Computed values

| compound | space group | functional | density of states within about 0.2 eV of the Fermi level [states/eV per atom] | mean Fermi velocity [10⁵ m/s] |
|---|---|---|---|---|
| Hf2InTa | P4/mmm | DFT-HSE06 | 0.622 | 4.927 |
| NaCl-type mercury oxide | - | rev-vdW-DF2 | 0.405 | 3.033 |